DFT results

r²SCAN run on Y₂NiPdC (P4/mmm, #123) finished: heat of formation = -0.6 eV per atom
r²SCAN+rVV10 run on Rb3PbGe2Cl9 (P-3m1) finished: heat of formation = -1.6 eV per atom
r²SCAN+U run on NiAu₂GaO₆ (C2/c, #15) finished: heat of formation = -0.8 eV per atom
r²SCAN run on Sc₄CAs (C2/c, #15) finished: heat of formation = -0.8 eV per atom